{"formula": "gaseous AlH2(CH3)", "case": "10 Pa in 100 Pa of N2", "xc": "unimolecular rate theory on ωB97M-V//PBE0-D3(BJ)", "remark": "this method missed its lab check on main-group rates", "common logarithm of the total one-step unimolecular decomposition rate constant, in s⁻¹, at 100 °C": -27.5, "common logarithm of the total one-step unimolecular decomposition rate constant, in s⁻¹, at 200 °C": -18.9, "common logarithm of the total one-step unimolecular decomposition rate constant, in s⁻¹, at 300 °C": -13.3, "common logarithm of the total one-step unimolecular decomposition rate constant, in s⁻¹, at 400 °C": -9.3, "temperature giving a total first-order rate constant of 0.01 s⁻¹ for one-step unimolecular decomposition [°C]": 710}
{"formula": "B19 MoRh", "case": "(010) top surface, current in that plane and perpendicular to [100], single crystal with fully diffuse surfaces", "xc": "PBEsol + a Boltzmann size-effect model", "remark": "not checked against measurements; its bulk resistivity comes from a calculation that missed its lab check; the lattice has imaginary phonons at 295 K in one or more functionals", "film resistivity ρ at t = 5 nm, T = 295 K [μΩ cm]": 18.1, "film resistivity ρ at t = 10 nm, T = 295 K [μΩ cm]": 14.6, "film resistivity ρ at t = 20 nm, T = 295 K [μΩ cm]": 12.8}
{"formula": "Li-Au compound Li3Au", "sg": "Fm-3m", "xc": "PBEsol + Boltzmann transport with electron-phonon scattering", "remark": "the same calculation in r2SCAN missed its lab check; the lattice has imaginary phonons at 295 K in one or more functionals; the phonons aren't converged", "electron-phonon resistivity ρe-ph at T = 295 K [μΩ cm]": 22.7, "electron mean free path at 295 K, ρλ/ρph [nm]": 5.34}
{"formula": "amorphous mixed oxide of indium, gallium and zinc in the atomic proportions 1:1:4", "case": "Zn atom (bonded to 4 O; 3.12 Å from the defect) at an O vacancy (charge 0; the missing O was bonded to 1 In, 1 Ga and 1 Zn; nearest metals In at 1.1 Å, Zn at 1.8 Å, Ga at 2.9 Å, Zn at 3.1 Å and Zn at 3.3 Å)", "xc": "HSE06 on r2SCAN geometries", "remark": "such values missed their lab check; a learned potential made the glass", "⁶⁷Zn quadrupole coupling C_Q (eQV_zz/h) [MHz]": -13.3}
{"formula": "interstitial Na atom in hydrogenated amorphous silicon containing 10 at.% hydrogen", "case": "charge +1, Fermi level at mid-gap, mean over cells' lowest sites", "xc": "r2SCAN+rVV10 on r2SCAN geometries", "remark": "not checked against measurements; a learned potential made the glass; the glass settled further in some cells", "solution energy referenced to bulk Na [eV]": -1.14, "solution energy with a gas-phase Na atom as reference [eV]": -2.27}
{"formula": "(101) face of alpha-cristobalite SiO2 carrying 4.9 hydroxyls per square nanometre as single silanols", "case": "Zr atom (in C6H17N2OZr; bonded to 2 N and O, and to 2 O of the surface) of the adsorbed product of the step O-Zr(NEtMe)3* + H2O → O-Zr(NEtMe)2(OH)* + HNEtMe (earlier: Zr(NEtMe)4 binds at O-H and loses NEtMe as HNEtMe), coverage 0.61 per nm²", "xc": "HSE06 ΔSCF on r2SCAN+rVV10 geometries", "remark": "not checked against measurements; the product may have lower forms; less sure for a transition metal in a compound", "core-level Zr 3d5/2 binding-energy shift (relative to Zr bonded to 4 N in gaseous Zr(NEtMe)4) [eV]": 1.18}
{"formula": "beta-Si3N4", "case": "antimony on the nitrogen site (Sb_{N}), on the N site with 3 Si neighbours at a mean 1.74 Å, net spin 0 μB at charge 0 and 1 μB at charge -1", "xc": "DD-r2SCAN", "remark": "it has rearranged away from the named sites; one charge is never the lowest (negative U); such values missed their lab check", "spectral width of the emission at T = 0 K (h⁺ capture, initial q = -1) [eV]": 0.74}
{"formula": "second transition state in the aqueous cleavage of the Si-O bond of Si(CH3)(OH)2-OSiH3 (a cluster model of a low-k organosilicate) by HF with H3O⁺", "case": "3 further explicit waters, etchant at 1 mol/L, its parts already together, associative path; at this point: H transfer", "xc": "B3LYP-D4/C-PCM", "d(Si–O) for the bond to the leaving group [Å]": 1.852, "imaginary-mode frequency νi (magnitude) [cm^-1]": 556}
{"formula": "adsorbate-free Ta(110)", "case": "O atom (in OH; bonded to H, and to 3 Ta of the surface) of reacted acetic acid (split into C2H3O (on Ta) and OH (on Ta)), coverage 0.81 per nm²", "xc": "r2SCAN ΔSCF on r2SCAN+rVV10 geometries", "remark": "not checked against measurements; other products may be lower", "O 1s CLS with the bare substrate's work function added, vs. gaseous AcOH (O site bonded to H and C) [eV]": -2.48, "initial-state part of the O 1s shift (relative to O bonded to H and C in gaseous AcOH, after adding the adsorbate-free surface's work function) [eV]": 1.31, "final-state (screening) part of the O 1s shift (relative to O bonded to H and C in gaseous AcOH, after adding the adsorbate-free surface's work function) [eV]": -3.79}
{"formula": "oxygen vacancy in amorphous indium–gallium–zinc oxide (In:Ga:Zn atomic ratio 10:1:1)", "case": "177-atom sample no. 1", "xc": "HSE06", "remark": "a learned potential made the glass; not checked against measurements", "Em (long-range, from the deepest site), q = +2 [eV]": 1.37}
{"formula": "polar orthorhombic (Pca21) Hf0.5Zr0.5O2 with Y on 6.25% of the cation sites and Ta on 6.25% of the cation sites", "case": "stress-free, one quasi-random Hf14Zr14Y2Ta2O64 cell, single domain, axis 1 the long one and 3 along the polarization as counted from fluorite", "xc": "r2SCAN", "remark": "not checked against measurements", "piezoelectric stress constant e33 [C/m²]": -1.41, "piezoelectric stress constant e31 [C/m²]": -2.00, "piezoelectric stress constant e32 [C/m²]": -1.65, "piezoelectric stress constant e15 [C/m²]": -0.31, "piezoelectric stress constant e24 [C/m²]": 0.70}
{"formula": "H-covered AlN(0001)-2×2 with N adatoms", "case": "reaction SiH4(g) + H* → SiH3* + H2(g) (exchange with a surface group; the molecule's H atom bonds to the surface group's H atom, and the rest of the molecule stays on the surface) at a surface N adatom, 1.00 nm² cell", "xc": "r2SCAN+rVV10", "zero-point energy correction to the activation energy from the adsorbed state [eV]": -0.08, "zero-point vibrational contribution to the energy of the activated complex, relative to the separated reactants [eV]": -0.04, "ZPE correction to the adsorption energy of the unreacted adsorbed state [eV]": 0.04}